LiSr2(CN2)I3 [Fd-3m] / r²SCAN / average Bader charge of Li: 0.90 e / average Bader charge of Sr: 1.61 e / average Bader charge of C: 1.73 e / average Bader charge of N: -1.68 e / average Bader charge of I: -0.83 e
NbAlBa2S6 [R-3m] / r2SCAN shifted to the HSE06 gap / refractive index at 589 nm (E ⊥ c): 4.25 / refractive index n in the crystallographic c direction at λ = 589 nm: 4.19
fresnoite-type V3Rb2O8 / r2SCAN+U / CBM effective mass: 12.00 mₑ
VCuSrSe3 [P2_1/m] / r²SCAN / net magnetization: 0.3 μB/atom